Calculated properties

r²SCAN predicts that ScMn2P2 in I4/mmm has an atomic volume of 13.6 A^3/atom. r2SCAN+rVV10 gives orthorhombic BaGeN2 in Cmce a calculated density of 6.03 g/cm^3, an energy relative to competing phases of -93 meV/atom and an E_coh of 4.73 eV per atom. vdW-DF-cx gives ZnPtO3 in R-3 a net spin moment of 0.00 Bohr magnetons per atom. HSE predicts that triclinic K2Ge4Se9 in P1 has a calculated band gap of 1.97 eV. r²SCAN predicts that orthorhombic MoRhGeAs in Pmn21 has an atomic volume of 16.1 A^3/atom. r2SCAN+D4 gives triclinic H2Cl2O5 in P1 a ΔH_f of -0.24 eV per atom. r²SCAN gives tetragonal TiAg in P4/nmm a maximum local magnetic moment of 0.33 μ_B, a magnetisation μ_0M of 0.07 T, an absolute DOS spin polarization at E_F of 23 % and a ferromagnetic stabilization energy relative to the lowest competing magnetic order of 0.0 meV per magnetic atom. r²SCAN gives tetragonal La5Mg4Al in P4/m a net spin moment of 0.00 Bohr magnetons per atom.